Calculated properties

According to r2SCAN+rVV10, C₉H₁₅NO₈ in P2₁, monoclinic has an avg. Bader vol. (C) of 7.1 Å3, an avg. Bader vol. (H) of 4.3 Å3, an avg. Bader vol. (O) of 16.2 Å3 and an avg. Bader vol. (N) of 10.1 Å3.
At the r²SCAN level, AgAl₃ in R3̄m, rhombohedral shows a formation enthalpy of -0.01 eV atom⁻¹.
According to r²SCAN, HfTi3N4 in Cmmm has an avg. Bader vol. (Hf) of 10.2 Å3, an avg. Bader vol. (Ti) of 8.0 Å3 and an avg. Bader vol. (N) of 11.6 Å3.
According to r²SCAN, TiRhPtZn in I4̄m2, tetragonal (remark: metallic, and in good metals electrons carry most of the heat) has an electronic heat conductivity λe at 300 K by the Wiedemann–Franz–Lorenz law of 65 W/m·K, a K/G of 2.47, a longitudinal acoustic velocity of 5.22 km s⁻¹, a shear wave velocity of 2.68 km s⁻¹, a mean sound speed of 3.00 km s⁻¹, a θ_Debye of 368 K and a κL,min of 1.0 W/m·K.
At the r²SCAN level, K₂SeF₆ in P3̄m1, trigonal shows a K 3p orbital occupancy per atom of 6.0, a band center ε_3p − E_VBM of occupied K states of -11.27 eV, a Se 4p orbital occupancy per atom of 1.7, a band center ε_4p − E_VBM of occupied Se states of -6.37 eV, a F 2p orbital occupancy per atom of 5.5 and a band center ε_2p − E_VBM of occupied F states of -3.34 eV.
At the r²SCAN level, ZrNiP₂ in P4/nmm, tetragonal shows an avg. Bader vol. (Zr) of 12.8 Å3, an avg. Bader vol. (Ni) of 10.5 Å3 and an avg. Bader vol. (P) of 17.3 Å3.
At the r²SCAN level, HfZr₂Pd₂ in P4/mbm, tetragonal shows a width of the hyperbolic region of 0.00 eV and a mean imaginary part of the interband dielectric function from 800 to 2500 nm of 53.
According to r2SCAN+U, Cs₂KMoF₆ in Fm3̄m, cubic has an E_hull of 0.0 meV atom⁻¹ and a D_calc of 4.36 g cm⁻³. In the lab, Cs2KMoF6 (Fm-3m) shows a density of 4.32 g/cm³ (elpasolite, powder).